DFT results

* a-SiO2 with an OH site density of 4.1 sites/nm², reaction [C5H12O2Si]H* + RuO4 → [C5H12O2Si]ORuO2(OH)* at a full inhibitor layer of trimethoxy(propyl)silane (bound by Si(nPr)(OMe)3 + H* → SiC5H13O2* + CH4O; 2.8 per nm²), 1.45 nm² cell, gas at 10 Pa: transition-state theory on rev-vdW-DF2//r2SCAN+rVV10 (remark: not checked against measurements; an unconfirmed saddle; one patch of a glass that a learned potential made; the slab has a lower form; with estimated vibrations) Arrhenius activation energy referenced to the adsorbed state at 250 °C 0.73 eV, lg(k/s⁻¹) for the reaction starting from the adsorbed state, 250 °C 5.6, log10 of the rate constant of the reverse reaction in s⁻¹ at 250 °C 1.1, log10 of the site-normalised forward rate (s⁻¹) at 250 °C, reverse step neglected -3.7
* clean Cu(111), reaction MoOF4 → MoOF3* + F*, 0.88 nm² cell, gas at 10 Pa: transition-state theory on r2SCAN+rVV10 (remark: this method missed its lab check on sticking probabilities; the saddle may be that of another motion) Arrhenius activation energy referenced to the adsorbed state at 250 °C 0.70 eV, lg(A/s⁻¹) for the forward reaction of the adsorbed reactant, T = 250 °C 12.7, lg(k/s⁻¹) for the reaction starting from the adsorbed state, 250 °C 6.0, log10 of the rate constant of the reverse reaction in s⁻¹ at 250 °C 10.5, log10 of the site-normalised forward rate (s⁻¹) at 250 °C, reverse step neglected 4.2
* a-Si3N4 surface bearing 4.3 NH2 groups and 4.3 NH groups per nm², reaction N-H* + HfCl4 → N-HfCl3* + HCl at a full inhibitor layer of CF3COOH (bound by CF3COOH + NH2* → C2O2F3* + NH3; 3.4 per nm²), less one molecule per cell,, 1.16 nm² cell, gas at 10 Pa: transition-state theory on ωB97M-V//r2SCAN+rVV10 (remark: not checked against measurements; its edge-sharing tetrahedra may be unusually reactive; one patch of a glass that a learned potential made; the slab has a lower form; with estimated vibrations) Arrhenius activation energy referenced to the adsorbed state at 250 °C 1.00 eV, lg(k/s⁻¹) for the reaction starting from the adsorbed state, 250 °C 3.5, log10 of the rate constant of the reverse reaction in s⁻¹ at 250 °C 9.8, E_A (Arrhenius) for volatile product desorption at 250 °C 0.34 eV, log10 k_des (k_des in s⁻¹) for the gaseous product at 250 °C 12.5, log10 of the reactive uptake coefficient at 250 °C -3.2
* clean W(110), reaction Mo(CO)6 → Mo(CO)5* + CO* at a full inhibitor layer of trichloro(propyl)silane (bound by Si(nPr)Cl3 → SiC3H7* + 3 Cl*; 1.3 per nm²), 1.48 nm² cell, gas at 10 Pa: transition-state theory on optB88-vdW//r2SCAN+rVV10 (remark: not checked against measurements; an unconfirmed saddle; the inhibitors move aside, over an unknown barrier; with estimated vibrations) Arrhenius activation energy referenced to the adsorbed state at 250 °C 0.34 eV, lg(k/s⁻¹) for the reaction starting from the adsorbed state, 250 °C 9.8, log10 of the rate constant of the reverse reaction in s⁻¹ at 250 °C 7.7, log10 of the site-normalised forward rate (s⁻¹) at 250 °C, reverse step neglected 4.2